First-principles data

formula & space group & system & functional & remark & result \\
\hline
SnS₂ (tin(IV) sulfide) & No. 164 & 1T, tension along [2-1-10], other stresses relaxed & rev-vdW-DF2 & not checked against measurements; in r2SCAN+rVV10 an instability sets in before the peak & ε_eng at peak tensile stress 27.5 % \\
attack of two HF molecules in water that cleaves the In–O bond of In(OH)₂(H₂O)-OIn(OH)₂(H₂O) (a molecular model of In₂O₃) & - & 3 additional H2O treated explicitly, pre-associated etchant at 1 mol dm⁻³, initial addition of the new group to the metal as an alternative to the lowest route found & r2SCAN-D4/SMD//B3LYP-D4 & this method missed its lab check; the metal has fewer neighbors than in many solids, so may react far more easily than its film; the metal may hold too few waters; ωB97M-V's barriers on metals are below measured ones; forms with a further bridge, which can be much lower, were left out & maximum Gibbs energy rise from the reactants or any minimum to a later transition state at 25 °C 49.8 kJ mol⁻¹ \\
Y(OH)₂(H₂O)–OY(OH)₂(H₂O) + H₃O⁺(aq) (Y–O acid hydrolysis, Y₂O₃ cluster model) & - & hydrolysis in 1 M etchant with 3 extra explicit solvent waters & r2SCAN-D4/SMD//B3LYP-D4 & this method missed its lab check; the metal has fewer neighbors than in many solids, so may react far more easily than its film; the metal may hold too few waters; ωB97M-V's barriers on metals are below measured ones; forms with a further bridge, which can be much lower, were left out & maximum Gibbs energy rise from the reactants or any minimum to a later transition state at 25 °C 34.7 kJ mol⁻¹; log10 of the per-bond transition state theory rate in s⁻¹ at 25 °C in 1 M etchant 6.7 \\
ZnO (wurtzite), Ca content 50% of cation sites & - & stress-free, Zn₂₄Ca₂₄O₄₈ SQS supercell, one configuration & r2SCAN+rVV10 & not checked against measurements & electromechanical coupling coefficient k_t² 31.9 % \\
freestanding ZrO₂ membrane with (100) faces and 6 cation layers, derived from the polar oIII polymorph (Pca2_1) & - & magnesium substituted for zirconium in the outermost cation layer, 1 Mg and 1 oxygen vacancy per 51 Å² (1×2) cell, bare surfaces, polar axis along c & PBEsol on r2SCAN+rVV10 geometries & the same calculation in r2SCAN+rVV10 missed its lab check; the doped film is only metastable; the doped film is only metastable with the dopants in the middle; includes a rearrangement of a face with the dopants in the middle & E_seg, energy with the dopant at the segregated site minus that with it at the film center -1.195 eV per Mg \\
conversion of aqueous [Zr(C₂H₅NO₂)(OH)₂(H₂O)₄]²⁺ to [Zr(C₂H₄NO₂)(OH)₂(H₂O)₃]⁺ and H⁺ accompanied by loss of one H₂O & - & ligand, in any protonation state: glycinate & DLPNO-CCSD(T)/CBS//B3LYP-D4 plus ωB97M-V/SMD solvation with no outer waters and a literature proton hydration energy & the same calculation in ωB97M-V/SMD missed its lab check; the method's mean absolute error on like measurements is 4.4 log units & acid ionization constant (pK_a) at 25 °C -1.0 \\
Ir(acac)(CO)₂* → Ir(CO)₂* + acac* on Ir(111)/NH (3.7 NH per nm²) & - & 1.61 nm² cell, acac: acetylacetonate & harmonic transition-state theory on optB88-vdW//rev-vdW-DF2 & the same calculation in rev-vdW-DF2 missed its lab check on clean surfaces' barriers; the layer has a lower arrangement that the search missed; the barrier may be far too high, as the path may not begin at the reactant's lowest pose; the layer rearranges into a higher form than its reference, and a lower one may exist; the search may have missed a lower arrangement of the layer; DFT didn't follow the whole path; may be too fast, as any rise to the separated fragments isn't counted & log10 of the forward rate constant in s⁻¹ at 200 °C -3.2; log10 of the forward rate constant in s⁻¹ at 300 °C -0.3; log10 of the forward rate constant in s⁻¹ at 400 °C 1.7; log10 γ (reaction probability per gas-phase collision with the surface, no blocking by the layer, 300 °C) 0.0 \\
atomic Al adsorbed on Al/Rh-terminated RhAl(110) precovered with 5.9 Al(CH3) per nm² & - & supercell area of 1.01 nm² & r2SCAN+rVV10//rev-vdW-DF2 & the same calculation in rev-vdW-DF2 missed its lab check on clean surfaces & E_f vs. bulk Al 0.51 eV; adsorption energy penalty vs. the clean surface (positive = weaker binding) 1.07 eV \\